## Mo2FeCsO8 (P-3)
MS0 results
remark: not the ground state
maximum local spin moment: 4.175 Bohr magnetons

## Ag4Zr (I4/m), (110) facet, 4.6 Å thin film
LDA results
vacuum work function: 4.43 eV

## SnTi8 (I4/mmm), neutral tin-on-titanium antisite (next to 2 Sn and 10 Ti), 27-site supercell
GGA-PBEsol results
electronic DOS in a window of about ±0.4 eV centered on the Fermi energy: 1.240 states/eV per atom

## Ga2S2Se (I41md), gallium-site aluminum, substituted fraction x = 1/12
HISS results
calculated maximum bandgap in the neighbourhood of the Fermi energy: 4.002 eV
calculated gap between the highest occupied and lowest unoccupied levels: 4.002 eV

## SnY2CaO6 (R3), calcium-site scandium, substituted fraction x = 1/4
LDA results
calculated maximum bandgap in the neighbourhood of the Fermi energy: 3.141 eV
calculated gap between the highest occupied and lowest unoccupied levels: 0.000 eV

## PuCs2Cl6 (P-3m1), chlorine-site selenium, substituted fraction x = 1/18
GGA-PBEsol results
lattice parameter a: 7.390 angstrom
c-axis length: 6.028 angstrom
average distance from the dopant atom to the nearest neighboring atom: 2.562 angstrom
change in average atomic volume: 0.274 %

## AgBS2 (C2/c)
BEEF-vdW results
reciprocal of the direction-averaged inverse hole effective mass: 0.802 mₑ

## NbHfAlO6 (P42nm)
HISS+SOC results
electron effective mass m*: 1.20 mₑ

## CoTi (Cmcm), (001) facet, 6.0 Å thin film
LDA results
calculated E_g: 0.00 eV
experiment: bulk CoTi (Pm-3m): band gap = 0 eV (a metal, no gap)

## YC2 (C2/m), neutral carbon monovacancy (next to 2 C), in the yttrium-rich limit, using a cell of 24 atoms
LDA results
remark: doubtful: it includes the strain energy of another functional's geometry
formation energy E_f: 1.33 eV

## alpha-Mg2C3, (100) facet, 13.2 Å thin film
HSE results
calculated E_g: 1.97 eV

## Nb3WV2C6 (Pm), Ta substituting for Nb (site 3 of 3), 1 in 6
PET-MAD-S 1.6 (machine-learned potential) results
substitution energy: -0.13 eV

## Ge2Si10H3, free-standing 2D crystal
TM results
calculated E_g: 0.68 eV

## W2Ca3N6 (I4/mmm), (101) facet, 11.4 Å thin film
GGA-PBEsol results
surface energy σ: 1.09 J/m^2

## GaZnBa (P63/mmc), barium-site calcium, substituted fraction x = 1/8
LDA results
electronic DOS in a window of about ±0.4 eV centered on the Fermi energy: 0.833 states/eV per atom

## Mo2WNb (Immm), (100) facet, 7.9 Å thin film
r²SCAN results
average nearest-neighbor distance ⟨d_NN⟩: 2.603 angstrom
film thickness measured between the outermost atomic centers: 6.480 angstrom
smallest interatomic separation: 2.458 angstrom